[PBEsol on HSE06 geometries] 4H-SiC, P_C–Oᵢ complex, 4H polytype, charge 0, spin 1/2, on the quasi-cubic site of C, about C1 symmetry, nucleus: C with 4 Si at 1.84 to 1.89 Å, 1.87 Å from the atom with the most spin (remark: this charge is never the stable one; probably depends on the cell's size; sensitive to the k-mesh): site spin magnetisation (Voronoi-cell integration) = 0.021 electrons
[PBEsol on HSE06 geometries] monoclinic HfO₂, La_Hf–Nb_Hf complex, charge +1, spin 1/2, about C1 symmetry, nucleus: Hf with 7 O at 2.02 to 2.50 Å, 2.5 Å from the atom with the most spin: site spin magnetisation (Voronoi-cell integration) = -0.009 electrons